First-principles data

Na₈Sb₂Se in No. 71
functional: r2SCAN+rVV10
Sb 5s electron count per atom (filled states): 1.7
barycentre of the filled part of the Sb 5s band referenced to the valence band edge E_v: -7.94 eV
Sb 5p electron count per atom (filled states): 4.8
barycentre of the filled part of the Sb 5p band referenced to the valence band edge E_v: -0.99 eV
Se 4p electron count per atom (filled states): 5.3
barycentre of the filled part of the Se 4p band referenced to the valence band edge E_v: -2.52 eV

WMoSe₄ in No. 164
functional: r2SCAN+rVV10
W 5d electron count per atom (filled states): 5.0
barycentre of the filled part of the W 5d band referenced to the valence band edge E_v: -3.17 eV
Mo 4d electron count per atom (filled states): 5.2
barycentre of the filled part of the Mo 4d band referenced to the valence band edge E_v: -3.07 eV
Se 4p electron count per atom (filled states): 4.2
barycentre of the filled part of the Se 4p band referenced to the valence band edge E_v: -3.66 eV

C₁₇H₁₉ClN₂O₃ in No. 5
functional: r2SCAN+rVV10
C 2p electron count per atom (filled states): 2.8
barycentre of the filled part of the C 2p band referenced to the valence band edge E_v: -5.23 eV
H 1s electron count per atom (filled states): 0.6
barycentre of the filled part of the H 1s band referenced to the valence band edge E_v: -6.12 eV
O 2p electron count per atom (filled states): 4.4
barycentre of the filled part of the O 2p band referenced to the valence band edge E_v: -4.32 eV

Hf₄Ti₃Nb in No. 25
functional: r2SCAN
Hf 5d electron count per atom (filled states): 3.0
centre of gravity of the occupied Hf 5d states with respect to the Fermi energy: -1.77 eV
Ti 3d electron count per atom (filled states): 2.9
centre of gravity of the occupied Ti 3d states with respect to the Fermi energy: -1.32 eV
Nb 4d electron count per atom (filled states): 4.4
centre of gravity of the occupied Nb 4d states with respect to the Fermi energy: -1.82 eV

Ba₅Ga₆F₂ in No. 165
functional: r2SCAN
Ba 5p electron count per atom (filled states): 5.9
barycentre of the filled part of the Ba 5p band referenced to the valence band edge E_v: -14.03 eV
Ga 4s electron count per atom (filled states): 1.3
barycentre of the filled part of the Ga 4s band referenced to the valence band edge E_v: -5.29 eV
Ga 4p electron count per atom (filled states): 2.4
barycentre of the filled part of the Ga 4p band referenced to the valence band edge E_v: -1.86 eV

HfRhPt₆ in No. 123
functional: r2SCAN
Hf 5d electron count per atom (filled states): 2.9
centre of gravity of the occupied Hf 5d states with respect to the Fermi energy: -3.89 eV
Rh 4d electron count per atom (filled states): 8.2
centre of gravity of the occupied Rh 4d states with respect to the Fermi energy: -2.39 eV
Pt 5d electron count per atom (filled states): 8.9
centre of gravity of the occupied Pt 5d states with respect to the Fermi energy: -3.58 eV

BaAg₂NiF₆ in No. 14
functional: r2SCAN+U
F 2p electron count per atom (filled states): 5.8
barycentre of the filled part of the F 2p band referenced to the valence band edge E_v: -3.51 eV

orthorhombic lutetium manganite
functional: r2SCAN+U
O 2p electron count per atom (filled states): 5.0
barycentre of the filled part of the O 2p band referenced to the valence band edge E_v: -4.00 eV

BaCe(PO₄)₂ (barium cerium(IV) phosphate) in No. 15
functional: r2SCAN
P 3p electron count per atom (filled states): 1.0
barycentre of the filled part of the P 3p band referenced to the valence band edge E_v: -4.71 eV
O 2p electron count per atom (filled states): 4.9
barycentre of the filled part of the O 2p band referenced to the valence band edge E_v: -2.36 eV

Zr5Ge3B in P63/mcm
functional: r2SCAN
Zr 4d electron count per atom (filled states): 3.1
centre of gravity of the occupied Zr 4d states with respect to the Fermi energy: -2.02 eV
Ge 4s electron count per atom (filled states): 1.3
centre of gravity of the occupied Ge 4s states with respect to the Fermi energy: -8.75 eV
Ge 4p electron count per atom (filled states): 3.0
centre of gravity of the occupied Ge 4p states with respect to the Fermi energy: -2.66 eV

Mg₃Rh₂Pt in No. 65
functional: r2SCAN
Rh 4d electron count per atom (filled states): 8.9
centre of gravity of the occupied Rh 4d states with respect to the Fermi energy: -1.74 eV
Pt 5d electron count per atom (filled states): 9.4
centre of gravity of the occupied Pt 5d states with respect to the Fermi energy: -3.11 eV

MnP₂O₇ in No. 14
functional: r2SCAN+U
Mn 3d electron count per atom (filled states): 4.7
barycentre of the filled part of the Mn 3d band referenced to the valence band edge E_v: -4.17 eV
P 3p electron count per atom (filled states): 1.1
barycentre of the filled part of the P 3p band referenced to the valence band edge E_v: -5.40 eV
O 2p electron count per atom (filled states): 5.0
barycentre of the filled part of the O 2p band referenced to the valence band edge E_v: -3.02 eV

Ni₃PtSi₄ in No. 25
functional: r2SCAN
Ni 3d electron count per atom (filled states): 8.9
centre of gravity of the occupied Ni 3d states with respect to the Fermi energy: -3.05 eV
Pt 5d electron count per atom (filled states): 8.9
centre of gravity of the occupied Pt 5d states with respect to the Fermi energy: -5.41 eV
Si 3p electron count per atom (filled states): 2.9
centre of gravity of the occupied Si 3p states with respect to the Fermi energy: -5.55 eV

rock salt nickel monohydride
functional: r2SCAN
Ni 3d electron count per atom (filled states): 8.9
centre of gravity of the occupied Ni 3d states with respect to the Fermi energy: -1.92 eV
H 1s electron count per atom (filled states): 1.2
centre of gravity of the occupied H 1s states with respect to the Fermi energy: -8.06 eV

shandite Co₃InSnS₂
functional: r2SCAN
Co 3d electron count per atom (filled states): 7.9
barycentre of the filled part of the Co 3d band referenced to the valence band edge E_v: -1.77 eV
In 5s electron count per atom (filled states): 1.3
barycentre of the filled part of the In 5s band referenced to the valence band edge E_v: -5.63 eV
In 5p electron count per atom (filled states): 1.9
Sn 5s electron count per atom (filled states): 1.5

KEu(SO₄)₂ in No. 2
functional: r2SCAN
S 3p electron count per atom (filled states): 1.2
barycentre of the filled part of the S 3p band referenced to the valence band edge E_v: -6.13 eV
O 2p electron count per atom (filled states): 4.8
barycentre of the filled part of the O 2p band referenced to the valence band edge E_v: -2.79 eV

Sc₃ZrPt₁₂ in No. 123
functional: r2SCAN
Sc 3d electron count per atom (filled states): 1.8
centre of gravity of the occupied Sc 3d states with respect to the Fermi energy: -3.12 eV
Zr 4d electron count per atom (filled states): 2.9
centre of gravity of the occupied Zr 4d states with respect to the Fermi energy: -3.71 eV
Pt 5d electron count per atom (filled states): 9.0
centre of gravity of the occupied Pt 5d states with respect to the Fermi energy: -3.43 eV

TiRuIr6 in P4/mmm
functional: r2SCAN
Ti 3d electron count per atom (filled states): 2.8
centre of gravity of the occupied Ti 3d states with respect to the Fermi energy: -2.81 eV
Ru 4d electron count per atom (filled states): 7.2
centre of gravity of the occupied Ru 4d states with respect to the Fermi energy: -3.47 eV
Ir 5d electron count per atom (filled states): 7.8
centre of gravity of the occupied Ir 5d states with respect to the Fermi energy: -3.74 eV

BiMg₂O₂(PO₄) in No. 62
functional: r2SCAN
Bi 6s electron count per atom (filled states): 1.7
barycentre of the filled part of the Bi 6s band referenced to the valence band edge E_v: -7.70 eV
Bi 6p electron count per atom (filled states): 1.4
barycentre of the filled part of the Bi 6p band referenced to the valence band edge E_v: -2.82 eV
P 3p electron count per atom (filled states): 1.0
barycentre of the filled part of the P 3p band referenced to the valence band edge E_v: -5.16 eV

CeCu₂Al₃ in No. 191
functional: r2SCAN
Al 3p electron count per atom (filled states): 2.4
centre of gravity of the occupied Al 3p states with respect to the Fermi energy: -3.38 eV

Ba₃Ga₂Al₄ in No. 12
functional: r2SCAN
Ba 5p electron count per atom (filled states): 6.0
centre of gravity of the occupied Ba 5p states with respect to the Fermi energy: -13.87 eV
Ga 4s electron count per atom (filled states): 1.2
centre of gravity of the occupied Ga 4s states with respect to the Fermi energy: -6.42 eV
Ga 4p electron count per atom (filled states): 2.7
centre of gravity of the occupied Ga 4p states with respect to the Fermi energy: -2.35 eV

LaAg₂Zn₅ in No. 71
functional: r2SCAN
Zn 3d electron count per atom (filled states): 10
centre of gravity of the occupied Zn 3d states with respect to the Fermi energy: -7.44 eV

CaMnO₃ (calcium manganate) in No. 148
functional: r2SCAN+U
Mn 3d electron count per atom (filled states): 4.8
barycentre of the filled part of the Mn 3d band referenced to the valence band edge E_v: -3.39 eV
O 2p electron count per atom (filled states): 5.1
barycentre of the filled part of the O 2p band referenced to the valence band edge E_v: -2.17 eV

ZrPTe in No. 129
functional: r2SCAN+rVV10
Te 5p electron count per atom (filled states): 4.4
centre of gravity of the occupied Te 5p states with respect to the Fermi energy: -3.31 eV

La₂Ga₄Al₃ in No. 64
functional: r2SCAN
La 5d electron count per atom (filled states): 2.3
centre of gravity of the occupied La 5d states with respect to the Fermi energy: -2.27 eV
La 4f electron count per atom (filled states): 0.2
centre of gravity of the occupied La 4f states with respect to the Fermi energy: -1.48 eV
Ga 4s electron count per atom (filled states): 1.1
centre of gravity of the occupied Ga 4s states with respect to the Fermi energy: -6.11 eV

ScNbW₄ in No. 216
functional: r2SCAN
Sc 3d electron count per atom (filled states): 1.8
centre of gravity of the occupied Sc 3d states with respect to the Fermi energy: -1.67 eV
Nb 4d electron count per atom (filled states): 4.2
centre of gravity of the occupied Nb 4d states with respect to the Fermi energy: -1.76 eV
W 5d electron count per atom (filled states): 5.0
centre of gravity of the occupied W 5d states with respect to the Fermi energy: -2.47 eV

Eu11Zn6Sb12 in C2/m
functional: r2SCAN+rVV10
Eu 5d electron count per atom (filled states): 1.7
Eu 4f electron count per atom (filled states): 6.9
centre of gravity of the occupied Eu 4f states with respect to the Fermi energy: -0.39 eV
Zn 3d electron count per atom (filled states): 10
centre of gravity of the occupied Zn 3d states with respect to the Fermi energy: -7.97 eV
Sb 5s electron count per atom (filled states): 1.5

SrMn(CO3)2 in R-3
functional: r2SCAN+U
Mn 3d electron count per atom (filled states): 5.2
barycentre of the filled part of the Mn 3d band referenced to the valence band edge E_v: -1.94 eV
C 2p electron count per atom (filled states): 1.4
barycentre of the filled part of the C 2p band referenced to the valence band edge E_v: -6.89 eV
O 2p electron count per atom (filled states): 4.9
barycentre of the filled part of the O 2p band referenced to the valence band edge E_v: -4.05 eV

LiAcPuTe₃ in No. 11
functional: r2SCAN+rVV10
Te 5s electron count per atom (filled states): 1.6
barycentre of the filled part of the Te 5s band referenced to the valence band edge E_v: -11.72 eV
Te 5p electron count per atom (filled states): 4.5
barycentre of the filled part of the Te 5p band referenced to the valence band edge E_v: -3.37 eV

Bi2Te in P-3m1
functional: r2SCAN+rVV10
Te 5p electron count per atom (filled states): 4.3
centre of gravity of the occupied Te 5p states with respect to the Fermi energy: -3.16 eV

Ca₆N₃I₂Br in No. 164
functional: r2SCAN
N 2p electron count per atom (filled states): 4.9
barycentre of the filled part of the N 2p band referenced to the valence band edge E_v: -0.41 eV
I 5p electron count per atom (filled states): 5.7
barycentre of the filled part of the I 5p band referenced to the valence band edge E_v: -2.96 eV
Br 4p electron count per atom (filled states): 5.7
barycentre of the filled part of the Br 4p band referenced to the valence band edge E_v: -3.99 eV

Ra₂CdGe₂O₇ in No. 113
functional: r2SCAN
O 2p electron count per atom (filled states): 5.2
barycentre of the filled part of the O 2p band referenced to the valence band edge E_v: -1.61 eV